Calculated properties

Formula; Space group; System; Functional; Remark; Result
ordered HgS0.5Se0.5; No. 156; uniaxially strained by +1.5% along [0001], zero transverse strain; rev-vdW-DF2; -; "E_strain 1.518 meV/atom; uniaxial stress (+ tensile, − compressive) 1.135 GPa"
tantalum niobium tungsten carbide (Ta2NbW2C5); No. 12; -1.5% uniaxial strain parallel to [001]; PET-OMAD-S (machine-learned potential); -; "E_strain 2.100 meV/atom; uniaxial stress (+ tensile, − compressive) -4.107 GPa"
In3Ga3S2Se4; Cm; -3% uniaxial strain along [100]; SevenNet-0+D3(BJ) (machine-learned potential); -; "E_strain 2.861 meV/atom; uniaxial stress (+ tensile, − compressive) -1.214 GPa"
rutile stannic oxide; -; (001) plane strained biaxially by +1%; rigid-ion Morse (force field); -; "E_strain 3.027 meV/atom; mean in-plane stress σ_∥ (positive = tensile) 3.966 GPa"
intermetallic RuIr; No. 123; (001) plane strained biaxially by +2.25%; MACE-MPA-0 (machine-learned potential); -; "E_strain 28.59 meV/atom; mean in-plane stress σ_∥ (positive = tensile) 13.60 GPa"
silver palladium oxide (Ag2PdO2); No. 71; shear strain of +0.75% between the [010] and [001] directions; optB88-vdW; -; "E_strain 0.023 meV/atom; shear stress component 0.073 GPa"
1T-hafnium(IV) selenide; No. 164; (0001) plane strained biaxially by -3%; PBE+D3(BJ); -; "E_strain 20.19 meV/atom; mean in-plane stress σ_∥ (positive = tensile) -4.337 GPa"
calcium tin iodide (Ca3SnI8); No. 156; (0001) plane strained biaxially by -0.5%; rev-vdW-DF2; -; "E_strain 0.222 meV/atom; mean in-plane stress σ_∥ (positive = tensile) -0.168 GPa"
NiCuAl2; P4/mmm; +1.5% biaxial strain in the (001) plane; PET-OMAD-S (machine-learned potential); -; "E_strain 1.572 meV/atom; mean in-plane stress σ_∥ (positive = tensile) 1.440 GPa"
hexagonal nickel monosulfide; -; +1% uniaxial strain parallel to [1-100]; SevenNet-l3i5 (machine-learned potential); -; "E_strain 0.165 meV/atom; uniaxial stress (+ tensile, − compressive) 0.377 GPa"
intermetallic Ni2In3; No. 164; (11-20) plane strained biaxially by +0.5%; GGA-PBEsol; doubtful; E_strain 0.389 meV/atom
ordered NbAs0.25P0.75; No. 5; shear strain of +4.5% between the [001] and [010] directions; SevenNet-0 (machine-learned potential); -; "E_strain 6.161 meV/atom; shear stress component 2.638 GPa"
ordered GeS0.25Se1.75; No. 5; (010) plane strained biaxially by +1%; GGA-PBE; -; "E_strain 0.746 meV/atom; mean in-plane stress σ_∥ (positive = tensile) 0.403 GPa"
intermetallic RuCoNi; No. 12; uniaxially strained by +3% along [010], zero transverse strain; MACE-MPA-0 (machine-learned potential); -; "E_strain 11.48 meV/atom; uniaxial stress (+ tensile, − compressive) 9.770 GPa"
Ba2Zn3As2O2; No. 139; (100) plane strained biaxially by +3%; GGA-PBEsol; doubtful; E_strain 10.82 meV/atom
indium aluminum nitride (In5AlN6); No. 156; (0001) plane strained biaxially by -0.75%; GFN1-xTB (tight binding); -; "E_strain 0.783 meV/atom; mean in-plane stress σ_∥ (positive = tensile) -1.031 GPa"
intermetallic Fe2PtPdNi4; No. 47; (001) plane strained biaxially by +1%; EAM (force field); -; "E_strain 0.901 meV/atom; mean in-plane stress σ_∥ (positive = tensile) 1.181 GPa"
intermetallic MnFeNi2; No. 119; (001) plane strained biaxially by +2.4%; MEAM (force field); not the ground state; "E_strain 7.728 meV/atom; mean in-plane stress σ_∥ (positive = tensile) 4.122 GPa"
WGeSi; C2/m; -2.4% biaxial strain in the (010) plane; PET-OMAD-S (machine-learned potential); -; "E_strain 23.77 meV/atom; mean in-plane stress σ_∥ (positive = tensile) -11.73 GPa"
strontium calcium oxide (Sr2CaO3); No. 164; +2.4% equibiaxial strain in (0001), other strain components zero; rigid-ion Morse (force field); -; "E_strain 10.52 meV/atom; mean in-plane stress σ_∥ (positive = tensile) 4.200 GPa"
ordered MoSe0.5S1.5; -; two-dimensional structure, uniaxial strain of +1.2% parallel to the shortest primitive vector; GGA-PBEsol; -; "E_strain 1.489 meV/atom; uniaxial stress (tension positive) 1.465 N/m"
InN; F-43m; -3% biaxial strain in the (001) plane; GFN1-xTB (tight binding); -; "E_strain 10.53 meV/atom; mean in-plane stress σ_∥ (positive = tensile) -3.263 GPa"
lithium beryllium silicate; No. 7; uniaxially strained by +2.25% along [010], zero transverse strain; GGA-PBEsol; -; "E_strain 2.539 meV/atom; uniaxial stress (+ tensile, − compressive) 4.601 GPa"
hcp iridium; -; (0001) plane strained biaxially by -1%; SevenNet-0 (machine-learned potential); -; "E_strain 3.241 meV/atom; mean in-plane stress σ_∥ (positive = tensile) -3.681 GPa"